Computed values

- HfZrO4 (space group Pc), Y on Hf's site, an ordered alloy: DFT-HSE06 (remark: shallow levels aren't counted) lowest stable charge state -1 e
- scandium titanium oxide ScTiO3 (space group R-3, no. 148), (0001) facet, top layer Sc, then 3 O: r2SCAN+U surface energy γ 1.51 J/m^2
- monoclinic zirconia (space group P2_1/c, no. 14), defect pair of a C-on-O substitution and a Sr-on-Zr substitution: PBE0 (remark: C_O–Sr_Zr(+4) is lower with its parts further apart; the host may rearrange around C_O–Sr_Zr(+4); C_O–Sr_Zr(+4) may not be converged; C_O(+6) may not be converged) association energy ((C_O–Sr_Zr)^{4+} formed from C_O^{6+} + Sr_Zr^{2-}, positive means attraction) 2.79 eV
- Al2SiTe (space group I-42d, no. 122), Al-site vacancy: r2SCAN+rVV10 with HSE06 band edges (-/+) CTL above the VBM 0.44 eV, (-/+) CTL below the CBM 1.14 eV, (2-/-) CTL above the VBM 1.23 eV, (2-/-) CTL below the CBM 0.35 eV
- monoclinic gallium oxide, defect pair of a Mg-on-Ga substitution and a S-on-O substitution: DFT-HSE06 (remark: S_O(+4) may not be converged; the host may rearrange around S_O(+4)) association energy ((Mg_Ga–S_O)^{3+} formed from Mg_Ga^{-} + S_O^{4+}, positive means attraction) 1.99 eV
- calcium actinium silver telluride CaAcAgTe3 (space group P2_1/m, no. 11), Ag-site vacancy, in the growth limit that most favours this defect: r2SCAN+rVV10 with HSE06 band edges (remark: further charges may be stable) E_form (E_F at midgap) 0.51 eV
- Ba5Ru2O9(O2) (space group C2/c), (010) surface, ending in Ba (out of Ba3Ru2) over O, 4 O, Ba2Ru2 (out of Ba3Ru2) and 2 O, from the bulk band edges: DFT-r2SCAN CBM depth below vacuum 1.88 eV
- Al2ZnGeN4 (101) (space group I-42m, no. 121), top layer a half layer of Zn, then N, from the bulk band edges: DFT-r2SCAN valence band maximum below the vacuum level 6.19 eV
- MgHf2In3 intermetallic (space group Cmmm, no. 65), (010) facet, top layer MgIn, then Hf and, on the other side, top layer Hf, then In: DFT-r2SCAN average surface energy of the two slab faces 1.15 J/m^2, mean tensile surface stress averaged over in-plane directions 2.4 N/m
- diamond-cubic Ge (space group Fd-3m), Si on Ge's site next to Sn on Ge's site: DFT-HSE06 (remark: shallow levels aren't counted) lowest-energy charge state throughout the bandgap 0 e
- cesium potassium iron oxide Cs2K4Fe2O5 (space group C2/m, no. 12), (11-1) facet, top layer Cs, then K, from the bulk band edges: r2SCAN+U valence band maximum below the vacuum level 2.07 eV
- pilsenite (Bi4Te3) (space group R-3m, no. 166), (0001) facet, top layer Te, then Bi and, on the other side, top layer Bi, then Bi: r2SCAN+rVV10 average surface energy of the two slab faces 0.21 J/m^2, mean tensile surface stress averaged over in-plane directions 0.7 N/m
- CuAl2Se4O12 (space group P2_1/c, no. 14): DFT-HSE06 theoretical 1L band gap 4.25 eV
- cubic germanium telluride (110) (space group Fm-3m, no. 225), top layer GeTe, then GeTe, from the bulk band edges: DFT-HSE06 valence band maximum below the vacuum level 4.33 eV
- manganese palladium phosphide MnPd7P2 (space group I4/mmm, no. 139), (103) facet, top layer a half layer of Pd, then Pd and Pd: DFT-r2SCAN directionally averaged tensile surface stress 1.3 N/m
- rhombohedral tricalcium silicate (space group R3m, no. 160), Cl-on-O substitution, 3a site (0, 0, 0.83), most favorable growth conditions for the defect: r2SCAN with HSE06 band edges (remark: further charges may be stable; The perfect crystal gains by a distortion that a defect or a carrier set off in another calculation, so it is probably unstable at 0 K, and these numbers are for the undistorted form) E_form (E_F at midgap) 0.45 eV